Simulation summary

TaRe3Be8 (P3m1) by r²SCAN -> reflectance (450 nm) 52 %, reflectance (550 nm) 52 %, reflectance (633 nm) 53 %, reflectance (650 nm) 53 %
Zr3Ni2AuZn3 (P-62m) by r²SCAN -> reflectance (450 nm) 55 %, reflectance (550 nm) 60 %, reflectance (633 nm) 61 %, reflectance (650 nm) 60 %
CuInSn (F-43m) by r²SCAN -> reflectance (450 nm) 80 %, reflectance (550 nm) 81 %, reflectance (633 nm) 81 %, reflectance (650 nm) 81 %
NiPd4Au (Pmmm) by r²SCAN -> reflectance (450 nm) 60 %, reflectance (550 nm) 64 %, reflectance (633 nm) 67 %, reflectance (650 nm) 67 %
Ti5NbSn2 (I4/mmm) by r²SCAN -> reflectance (450 nm) 50 %, reflectance (550 nm) 52 %, reflectance (633 nm) 56 %, reflectance (650 nm) 57 %
Sc2Pt2InGa3 (Cm) by r²SCAN -> reflectance (450 nm) 50 %, reflectance (550 nm) 52 %, reflectance (633 nm) 54 %, reflectance (650 nm) 54 %
Co4Ga3Al (P4/mmm) by r²SCAN -> reflectance (450 nm) 42 %, reflectance (550 nm) 47 %, reflectance (633 nm) 50 %, reflectance (650 nm) 50 %
La2RhIr3Ga4 (P-4m2) by r²SCAN -> reflectance (450 nm) 54 %, reflectance (550 nm) 55 %, reflectance (633 nm) 52 %, reflectance (650 nm) 53 %
Fe3Si (Immm) by r²SCAN -> reflectance (450 nm) 51 %, reflectance (550 nm) 54 %, reflectance (633 nm) 56 %, reflectance (650 nm) 57 %
AgAuAl (I4mm) by r²SCAN -> reflectance (450 nm) 64 %, reflectance (550 nm) 64 %, reflectance (633 nm) 69 %, reflectance (650 nm) 71 %
AgZnGa5 (C2/c) by r²SCAN -> reflectance (450 nm) 85 %, reflectance (550 nm) 85 %, reflectance (633 nm) 84 %, reflectance (650 nm) 84 %
Sr2Cu2Al (C2/c) by r²SCAN -> reflectance (450 nm) 61 %, reflectance (550 nm) 67 %, reflectance (633 nm) 68 %, reflectance (650 nm) 67 %
Ti4SbN2S (P-6m2) by r²SCAN -> reflectance (450 nm) 51 %, reflectance (550 nm) 53 %, reflectance (633 nm) 56 %, reflectance (650 nm) 56 %
ScHfPt4Al2 (P-6m2) by r²SCAN -> reflectance (450 nm) 42 %, reflectance (550 nm) 38 %, reflectance (633 nm) 46 %, reflectance (650 nm) 47 %
Ba6Pt2NBr3 (C2/m) by r²SCAN+rVV10 -> reflectance (450 nm) 22 %, reflectance (550 nm) 21 %, reflectance (633 nm) 17 %, reflectance (650 nm) 16 %
KNpB12 (Fm-3m) by r²SCAN -> reflectance (450 nm) 33 %, reflectance (550 nm) 32 %, reflectance (633 nm) 28 %, reflectance (650 nm) 28 %